Calculated properties

crystal & space group & case & functional & surface energy [J/m2] \\
\hline
TaNb4Fe4P4 & I4/m & (101) surface & DFT (r2SCAN) & 2.43 \\
InGeTe & R-3m & (0001) surface & r2SCAN+rVV10 & 0.13 \\